Calculated properties

Within a learned potential, on slabs that it relaxed and DFT didn't, KCuNb2S4 (No. 156) (face: (0 0 1)) is found to have a percentage area of the dominant form in the equilibrium habit, from slabs optimised with a machine-learned interatomic potential and not DFT of 41 %, a Wulff shape elongation (MLIP-relaxed slabs, no DFT relaxation) of 1, a Wulff shape sphericity (MLIP-relaxed slabs, no DFT relaxation) of 0.88 and a Wulff area fraction of {001} from slabs relaxed with a machine-learned potential and not with DFT of 41 %.